Computed values

1. ZrNb$_{2}$ (P$\bar{3}$m1), temperature: 300: self-consistent phonons (a learned potential corrected by r2SCAN+D4, on DFT's structure as the potential relaxed it when warm) lowest static frequency in the superlattice at 300 K by SCPH in a potential corrected to r2SCAN 36 cm⁻¹, static frequency of the softest mode that doubles the cell at 300 K by SCPH in a potential corrected to r2SCAN 63 cm⁻¹, static frequency of the lowest optical mode at Γ at 300 K by SCPH in a potential corrected to r2SCAN 106 cm⁻¹, anharmonicity σ, with zero-point motion, at 300 K by SCPH in a potential corrected to r2SCAN 0.18, volume at 300 K by SCPH in a potential corrected to r2SCAN 19.57 Å³ per atom, vibrational free energy at 300 K by SCPH in a potential corrected to r2SCAN -38.1 meV per atom
2. NbVTe$_{2}$Cl$_{6}$O$_{2}$F$_{8}$ (Pm), temperature: 300: self-consistent phonons (a learned potential corrected by r2SCAN+rVV10, on DFT's structure as the potential relaxed it when warm) lowest static frequency in the superlattice at 300 K by SCPH in a potential corrected to r2SCAN 8 cm⁻¹, static frequency of the softest mode that doubles the cell at 300 K by SCPH in a potential corrected to r2SCAN 8 cm⁻¹, static frequency of the lowest optical mode at Γ at 300 K by SCPH in a potential corrected to r2SCAN 39 cm⁻¹, static frequency of the lowest optical mode at Γ, if it's polar, at 300 K by SCPH in a potential corrected to r2SCAN 39 cm⁻¹, anharmonicity σ, with zero-point motion, at 300 K by SCPH in a potential corrected to r2SCAN 0.26, vibrational free energy at 300 K by SCPH in a potential corrected to r2SCAN 4.2 meV per atom
3. BaAl$_{4}$SnTe$_{8}$ (C2), temperature: 300: self-consistent phonons (a learned potential corrected by r2SCAN, on DFT's structure as the potential relaxed it when warm) lowest static frequency in the superlattice at 300 K by SCPH in a potential corrected to r2SCAN -7 cm⁻¹, static frequency of the softest mode that doubles the cell at 300 K by SCPH in a potential corrected to r2SCAN -7 cm⁻¹, static frequency of the lowest optical mode at Γ at 300 K by SCPH in a potential corrected to r2SCAN 30 cm⁻¹, static frequency of the lowest optical mode at Γ, if it's polar, at 300 K by SCPH in a potential corrected to r2SCAN 30 cm⁻¹, anharmonicity σ, with zero-point motion, at 300 K by SCPH in a potential corrected to r2SCAN 0.26, volume at 300 K by SCPH in a potential corrected to r2SCAN 35.16 Å³ per atom
4. Tl$_{2}$ScInS$_{4}$ (P$\bar{3}$m1), temperature: 300: self-consistent phonons (a learned potential corrected by r2SCAN+rVV10, on DFT's structure as the potential relaxed it when warm) lowest static frequency in the superlattice at 300 K by SCPH in a potential corrected to r2SCAN 20 cm⁻¹, static frequency of the softest mode that doubles the cell at 300 K by SCPH in a potential corrected to r2SCAN 20 cm⁻¹, static frequency of the lowest optical mode at Γ at 300 K by SCPH in a potential corrected to r2SCAN 33 cm⁻¹, anharmonicity σ at 300 K by SCPH in a potential corrected to r2SCAN+rVV10 0.26, volume at 300 K by SCPH in a potential corrected to r2SCAN 23.65 Å³ per atom, vibrational free energy at 300 K by SCPH in a potential corrected to r2SCAN -35.9 meV per atom
5. TlTiS2 (P63/mmc), temperature: 300: self-consistent phonons (a learned potential corrected by r2SCAN, on DFT's structure as the potential relaxed it when warm) lowest static frequency in the superlattice at 300 K by SCPH in a potential corrected to r2SCAN -18 cm⁻¹, static frequency of the softest mode that doubles the cell at 300 K by SCPH in a potential corrected to r2SCAN -14 cm⁻¹, static frequency of the lowest optical mode at Γ at 300 K by SCPH in a potential corrected to r2SCAN -18 cm⁻¹, anharmonicity σ, with zero-point motion, at 300 K by SCPH in a potential corrected to r2SCAN 0.28, anharmonicity σ, without zero-point motion, at 300 K by SCPH in a potential corrected to r2SCAN 0.28
6. GeOsSe (Pmn2$_{1}$), temperature: 300: self-consistent phonons (a learned potential corrected by r2SCAN+rVV10, on DFT's structure as the potential relaxed it when warm) lowest static frequency in the superlattice at 300 K by SCPH in a potential corrected to r2SCAN 48 cm⁻¹, static frequency of the softest mode that doubles the cell at 300 K by SCPH in a potential corrected to r2SCAN 76 cm⁻¹, static frequency of the lowest optical mode at Γ at 300 K by SCPH in a potential corrected to r2SCAN 109 cm⁻¹, anharmonicity σ at 300 K by SCPH in a potential corrected to r2SCAN+rVV10 0.16, volume at 300 K by SCPH in a potential corrected to r2SCAN 17.44 Å³ per atom, vibrational free energy at 300 K by SCPH in a potential corrected to r2SCAN -8.6 meV per atom
7. Li$_{5}$Nb$_{5}$Rh$_{5}$Tl$_{2}$In$_{3}$ (R3m), temperature: 300: self-consistent phonons (a learned potential corrected by r2SCAN+rVV10, on DFT's structure as the potential relaxed it when warm) lowest static frequency in the superlattice at 300 K by SCPH in a potential corrected to r2SCAN 44 cm⁻¹, static frequency of the softest mode that doubles the cell at 300 K by SCPH in a potential corrected to r2SCAN 70 cm⁻¹, static frequency of the lowest optical mode at Γ at 300 K by SCPH in a potential corrected to r2SCAN 44 cm⁻¹, static frequency of the lowest optical mode at Γ, if it's polar, at 300 K by SCPH in a potential corrected to r2SCAN 44 cm⁻¹, anharmonicity σ at 300 K by SCPH in a potential corrected to r2SCAN+rVV10 0.15, volume at 300 K by SCPH in a potential corrected to r2SCAN 15.85 Å³ per atom